Simulation summary

r2SCAN-D4/SMD//B3LYP-D4 with no outer waters run on the aqueous equilibrium [Ni(H2O)6]²⁺ + CHO2⁻ ⇌ [Ni(CHO2)(H2O)5]⁺ + H2O, ligand, in any protonation state: formate (remark: the same calculation in ωB97M-V/SMD missed its lab check; the method's mean absolute error on like measurements is 8.8 log units) finished: log10 of the binding constant at 25 °C = 8.2
r2SCAN run on amorphous InGaZnO4, Ga atom (bonded to 4 O; 3.86 Å from the defect) at interstitial H (charge -1; as H on metal; nearest metals Ga at 1.6 Å, Zn at 2.9 Å, Ga at 3.2 Å, In at 3.2 Å and Ga at 3.3 Å) (remark: such values missed their lab check; a learned potential made the glass; usually not the lowest form at this charge) finished: quadrupole coupling C_Q of ⁷¹Ga = 27.9 MHz, field-gradient asymmetry η = 0.63
rev-vdW-DF2//r2SCAN+rVV10 run on clean TiN(100), bis(ethylcyclopentadienyl)ruthenium adsorbed on a full inhibitor layer of chlorotrimethylsilane (bound by SiMe3Cl → SiC3H9* + Cl*; 2.2 per nm²), supercell area of 1.78 nm² (remark: not checked against measurements) finished: molecular adsorption energy (negative if bound) = -0.71 eV
r2SCAN run on α-Al2O3 (No. 167), C_Al–Mg_Al pair, charge state 0 finished: Bader charge of O (mean over 2 atoms 2.8 Å from the defect's centre) = -1.65 e, Bader charge of O (one atom 3.1 Å from the defect's centre) = -1.65 e, Bader charge of O (one atom 3.3 Å from the defect's centre) = -1.66 e, Bader charge of Al (one atom 3.4 Å from the defect's centre) = 2.51 e, Bader charge of O (mean over 2 atoms 3.4 Å from the defect's centre) = -1.65 e, Bader charge of O (one atom 3.9 Å from the defect's centre) = -1.64 e
B2GP-PLYP-D3(BJ)//ωB97X-D3(BJ) run on dissociative attachment process e + Ir(O)H2 → H⁻ + Ir(O)H in the gas phase (remark: not checked against measurements) finished: thermochemical threshold energy at 0 K = 2.34 eV
r2SCAN ΔSCF run on amorphous HfO2 between TaN(001) electrodes with 4.8 more O per nm², O atom (bonded to 3 Hf at 2.09 to 2.15 Å; 1.9 Å from the defect's centre; 4.3 Å into the amorphous HfO2 from the electrode's outer plane) at an O vacancy (3.8 Å into the amorphous HfO2 from the electrode's outer plane) in a stack (remark: atoms' shifts narrowly missed their lab check; one small model of the interface; the stack has a lower, rebuilt form; the oxide's binding energies are probably too high) finished: core-level O 1s binding energy (from the Fermi level, calibrated to one measured line) = 531.76 eV
harmonic transition-state theory on RPBE//rev-vdW-DF2 run on surface decomposition of CH3CH2CH2CH3* to CH3CH2CH2CH2* + H* on the Si termination of TiSi2(111) in the C54 phase (remark: the reactant is unbound in this method, so this means little) finished: log10 of the forward rate constant in s⁻¹ (200 °C) = -6.3, log10 of the forward rate constant in s⁻¹ (300 °C) = -3.3, log10 of the forward rate constant in s⁻¹ (400 °C) = -1.1
PBEsol ΔSCF on r2SCAN geometries run on low quartz (SiO2), Mg_Si–S_O pair, charge -2, atom: Mg with 3 O at 1.86 to 1.89 Å and 1 S at 2.37 Å, part of the defect (remark: such values missed their lab check, which had only other elements; the frozen core may make Mg's shifts 10 to 20% too large) finished: core-level Mg 2p binding-energy shift (relative to Mg on Si's site at charge -2) = 0.29 eV
PBEsol ΔSCF on r2SCAN+rVV10 geometries run on bare (111)-oriented iridium surface, C atom (in C14H17Ru; bonded to H and 2 C, and to Ir of the surface; one of 2 alike) of reacted Ru(EtCp)2 (split into C14H17Ru (on Ir) and H (on Ir)), coverage = 0.98/nm2 (remark: its lab check passed, but had no case like this; other products may be lower) finished: core-level C 1s binding energy (from the Fermi level, calibrated to one measured line) = 284.24 eV
a mean-field microkinetic model on rev-vdW-DF2 (worse than guessing on published processes) run on thermal ALD of RuAl on Al-terminated RuAl(100) from Ru(Me-amd)2(CO)2, then Al(CH3CH(CH2)CH3)3, doses: 10 Pa for 2 s then 100 Pa for 10 s, with 5 s purges, Me-amd: N,N'-dimethylacetamidinate (remark: this model missed its lab check; depends on steps whose barriers are unknown; growth from the precursor alone may be false; the precursor already loosens a ligand as it lands; the model has no sink for the precursor's carbon, so any that stays limits growth; unlimited, CVD-like growth from an endless supply of gas, off the film's composition, with solid C favoured; the co-reactant alone keeps depositing its own metal) finished: net Al growth per cycle (400 °C) = 3.2e+06 atoms/nm², net Ru growth per cycle (400 °C) = 0.57 atoms/nm²
r2SCAN+rVV10 run on RuCp2 adsorbed on fluorinated rutile TiO2(110), with 5.2 terminal F and 5.2 bridging F per nm², coverage 0.87 per nm², intact (remark: the gap nearly closes, so it's sensitive to the cell and method; the surface is metastable, as it has a lower form) finished: deformation energy of the surface = 0.19 eV, deformation energy of the adsorbate = 0.02 eV, interaction energy of the deformed adsorbate and surface = -1.23 eV, nonlocal dispersion term of the adsorption energy = -0.43 eV
ωB97X-D3(BJ) run on gaseous WCl2⁺, quartet, cation of: tungsten dichloride finished: harmonic wavenumber (mode 1 of 3 in ascending order) = 71 cm-1, harmonic wavenumber (mode 2 of 3 in ascending order) = 471 cm-1, harmonic wavenumber (mode 3 of 3 in ascending order) = 488 cm-1
r2SCAN+rVV10 run on coincidence interface of Ru(0001) with Ti-terminated TiN(111), 16:13 coincidence cell, rotation angle 13.9°, TiN strained by 0.3% and 0.3% (remark: not checked against measurements; an idealized interface) finished: work of cleaving inside the Ru, leaving its interfacial layer attached = 5.74 J/m²
transition-state theory on rev-vdW-DF2//r2SCAN+rVV10 run on a-Ta2O5 with an OH site density of 4.7 sites/nm², reaction O-H* + HfCl4 → O-HfCl3* + HCl at a full inhibitor layer of ethanol (bound by EtOH + OH* → C2H5O* + H2O; 4.7 per nm²), less one molecule per cell,, 1.27 nm² surface unit cell, gas-phase pressure of 10 Pa (remark: not checked against measurements; one patch of a glass that a learned potential made; the slab has a lower form; with estimated vibrations) finished: Arrhenius activation energy of the reaction from the adsorbed state (250 °C) = 0.25 eV, log10 of the rate constant of the reaction from the adsorbed state in s⁻¹ (250 °C) = 10.7, log10 of the reverse rate constant in s⁻¹ (250 °C) = 8.4, log10 of the reaction probability per collision (250 °C) = 0.0
r2SCAN run on F at the coincidence interface of Ir(111) with β-Si3N4(0001), one solute atom per 1.60 nm², matched at 25:3 surface cells, rotated by 30°, Si3N4 strained by 3.2% and 3.2% (remark: not checked against measurements; an idealized interface, with no sites tried inside the Si3N4) finished: segregation energy from a substitutional site in bulk Ir (negative if bound) (most stable site) = -4.21 eV
r2SCAN+rVV10 with PBEsol's Born charges and ε∞ run on Ruddlesden-Popper Ba3Ti2O7, (001) film at -2% biaxial strain, space group I4/mmm, the ideal Ruddlesden-Popper cell's axes a ≤ b, single domain at 0 K and fixed strain (remark: this method missed its lab check) finished: lowest principal static permittivity = 34.9, middle principal static permittivity = 286, highest principal static permittivity = 296
CCSD(T)//ωB97X-D3(BJ) run on electron-impact polar dissociation of SnF gas to F⁻ + Sn⁺ (remark: not checked against measurements) finished: thermochemical threshold energy at 0 K = 8.69 eV
RPBE//rev-vdW-DF2 run on CHCCHCCF2/θ-CuAl2(001) (Al-terminated) (remark: the same calculation in rev-vdW-DF2 missed its lab check) finished: adsorption energy (negative if bound) = -2.93 eV, formation energy (against CH4(g), HF(g) and H2(g)) = 8.77 eV
r2SCAN run on solute Ti atom at the [001] symmetric tilt CSL boundary Σ17(410) in fcc Cu, replacing copper 2.2 Å from the grain-boundary plane, one solute atom for every 0.79 nm² (remark: this method missed its lab check) finished: segregation energy from a substitutional site in bulk Cu (negative if bound) = -0.11 eV
rev-vdW-DF2 run on the reaction Ir(cyclo[CH2CH2CHCHCH2CHCHCH])(EtCp)* → Ir(EtCp)* + cyclo[CH2CH2CHCHCH2CHCHCH]* on Al/Ir-terminated IrAl(110) finished: Ir-C distance in the transition state (breaking bond) = 2.55 Å, magnitude of the transition state's imaginary frequency (rigid slab) = 45 cm-1, net Bader charge on the adsorbate in the transition state = -0.82 e, zero-point correction to the forward barrier = 0.05 eV
scalar-relativistic LDA run on zinc–molybdenum neutral-atom pair in isolation, zero of energy at infinitely separated atoms, lowest electronic state obtained (remark: not checked against measurements) finished: interaction energy (0.3 Å apart) = 8031.0 eV, interaction energy (0.35 Å apart) = 5404.2 eV, interaction energy (0.4 Å apart) = 3740.6 eV, interaction energy (0.45 Å apart) = 2668.2 eV, interaction energy (0.5 Å apart) = 1964.2 eV, interaction energy (0.6 Å apart) = 1051.6 eV
r2SCAN+rVV10 run on H-covered Ni(111) at a coverage of 28.9 H atoms/nm², starting from the clean surface, cell area 0.62 nm² finished: number of broken back bonds in the cell = 0.0
PBEsol ΔSCF on HSE06 geometries run on a-HfO2-coated a-SiO2, O atom (bonded to 3 Hf at 2.02 to 2.11 Å; 2.0 Å from the defect's centre; 3.4 Å into the amorphous HfO2 from the interface) at an O vacancy (charge +1; spin moment 1 μB; 2.7 Å into the amorphous HfO2 from the interface) in a stack (remark: atoms' shifts narrowly missed their lab check; one small model of the interface; includes a wider rearrangement of the stack) finished: initial-state part of the O 1s shift (relative to the mean line inside the amorphous HfO2 without the defect) = 0.57 eV, final-state (screening) part of the O 1s shift (relative to the mean line inside the amorphous HfO2 without the defect) = -0.06 eV
ωB97X-D3(BJ) run on metathesis reaction WO2Cl2 + Si2H6 → WH(O)2Cl + SiH3SiH2Cl in the gas phase finished: W-H distance (new bond in the first product) = 1.72 Å, W-H Mayer bond order (new bond in the first product) = 0.97, Hirshfeld charge on the W in the first product = 0.77 e, Si-Cl distance (new bond in the second product) = 2.06 Å, Si-Cl Mayer bond order (new bond in the second product) = 1.11, Hirshfeld charge on the Si at the reaction site in the second product = 0.25 e
PBE0-D3(BJ) on r2SCAN+rVV10 geometries run on vitreous Ta3N5, reaction Ta-N + HF → Ta-F + H-N of one molecule with one Ta-N bond, local geometry of one bond selected for a low transition state: length 1.96 Å, Ta–N–Ta angles involving it 98° and 151°, 5 N nearest neighbours at the attacked Ta, 3 Ta at the leaving N (remark: a learned potential made the glass; the molecule falls apart with no barrier; the attacked bond doesn't fully break) finished: calculated gap of the cell at Γ (in the product) = 2.98 eV
PBEsol on rescaled r2SCAN geometries run on Al3 Ti1 (No. 139), F at a vacancy trap on the Ti sublattice, fluorine absorbed from gaseous F2 at a site bordered by 3 Al, counting the cost of creating the vacancy by moving one Ti to its elemental phase (remark: not checked against measurements) finished: solution energy (without zero-point energy) = -0.34 eV, solution energy (with zero-point energy from r2SCAN) = -0.33 eV
r2SCAN run on amorphous Ga-Zn oxide (Ga:Zn = 1:2), Zn atom (bonded to 4 O; 1.61 Å from the defect) at an O vacancy (charge +2; the missing O was bonded to 2 Ga and 2 Zn; nearest metals Zn at 1.6 Å, Zn at 2.1 Å, Ga at 2.4 Å, Ga at 2.9 Å and Zn at 3.1 Å) (remark: not checked against measurements; a learned potential made the glass; includes a lasting rearrangement of the glass; without the cell's charged background, about 0.2 eV higher per unit of positive charge; with the core hole its sign may differ) finished: initial-state Zn 1s binding-energy shift (relative to its element's mean in the defect-free film) = 0.55 eV, initial-state Zn 1s binding-energy shift (relative to the same atom without the defect) = 0.32 eV
r2SCAN run on a-InGaZnO (In:Ga:Zn = 2:2:1), O atom (bonded to 2 In and 1 Zn at 1.93 to 2.08 Å), defect-free, melt-quenched sample 2 (remark: such values missed their lab check; a learned potential made the glass) finished: quadrupole coupling C_Q of ¹⁷O = 6.17 MHz, field-gradient asymmetry η = 0.27
PBEsol run on Cu_W at the (103)[010] symmetric tilt grain boundary in C11b WSi2, 1.00 nm² per solute atom (remark: not checked against measurements) finished: segregation energy from a substitutional site in bulk WSi2 (negative if bound) (most stable site) = -0.81 eV
a mean-field microkinetic model on optB88-vdW//rev-vdW-DF2 (worse than guessing on published processes) run on Mo thermal ALD on Mo(321) with Mo(C6H6)2 as the precursor and H2O as the co-reactant, doses: 10 Pa for 2 s then 100 Pa for 10 s, with 5 s purges (remark: this model missed its lab check; every site acts as a step edge in the model; the precursor already loosens a ligand as it lands; the model has no sink for the precursor's carbon, so any that stays limits growth; saturation is unsure, as dense layers rebuild the surface; self-limited growth, with solid Mo2C favoured) finished: net Mo growth per cycle (300 °C) = 1.1 atoms/nm²
r2SCAN + transition-state theory with r2SCAN vibrations run on Al3 Ni5 (No. 65), Al content 0.2 at.% above stoichiometry, b axis longer than a (remark: this method missed its lab check on diffusion in compounds; a lower path may exist) finished: Arrhenius activation energy at 300 °C of the net-transport (not tracer) diffusivity of Ni (along a) = 2.34 eV, log10 of the net-transport (not tracer) diffusivity of Ni in cm²/s at 100 °C (along a) = -34.1, log10 of the net-transport (not tracer) diffusivity of Ni in cm²/s at 300 °C (along a) = -23.0, log10 of the net-transport (not tracer) diffusivity of Ni in cm²/s at 400 °C (along a) = -20.0, prefactor of the net-transport (not tracer) diffusivity of Ni (along a) = 0.004 cm²/s, activation volume of the net-transport (not tracer) diffusivity of Ni (along a) = 0.76 atomic volumes
r2SCAN run on Ru_i in a-SiCN:H ([H] = 39 at.%), charge -1, Fermi level at the gap centre, ⟨lowest-energy site⟩ averaged over the simulation cells (remark: not checked against measurements; the glass is a bond-switching model) finished: solution energy (against bulk Ru) = 2.79 eV, solution energy (against a free Ru atom) = -3.48 eV